Within RPBE on r2SCAN+rVV10 geometries, the Ru/o-HfO₂/Ru stack in short circuit ((111)-oriented Pca2_1 film, (0001)-oriented metal) (6 cation planes thick, hcp Ru strained to fit the film, abrupt single-domain model, polarization counted from cubic fluorite, with 1/2 O added for each outermost cation at its top interface, polarized toward the top interface) (remark: not checked against measurements) is found to have a change in electron barrier height at the top interface relative to the stoichiometric interface of 0.44 eV. a wurtzite AlN(0001) capacitor with short-circuited Pt(111) electrodes (8 cation planes thick, fcc Pt strained to fit the film, abrupt single-domain model, with 2/3 N added for each outermost cation at its top interface, polarized away from the top interface) was studied in RPBE on r2SCAN+rVV10 geometries (remark: not checked against measurements; an electrode reconstructed; an electrode reconstructed in the reference capacitor), where its change in electron barrier height at the top interface relative to the stoichiometric interface equals 0.33 eV.